Calculated properties

Ir₃PtSi₄Zr₂ (P-4m2), neutral Zr-on-Ir antisite (4-fold site), 40-atom cell | DFT (r2SCAN) | density of states N(E) averaged over approximately EF ± 0.4 eV 0.336 states/eV per atom
Ti2MoC2Si (P-6m2), neutral Ti interstitial, 48-atom cell | hybrid DFT (HSE06) | density of states N(E) averaged over approximately EF ± 0.4 eV 0.307 states/eV per atom
SnTi₃ (Pm-3n), neutral Ti-on-Sn antisite, 32-atom cell | hybrid DFT (HSE06) | density of states N(E) averaged over approximately EF ± 0.4 eV 0.991 states/eV per atom
AgGa2Se4 (P-42m), Cu substituting for Ag, 1 in 4 | optB88-vdW | density of states N(E) averaged over approximately EF ± 0.4 eV 0.435 states/eV per atom